Computed values

1. B5N3PAs (Imm2, no. 44): r2SCAN longest As bond length in the first coordination shell 1.957 Å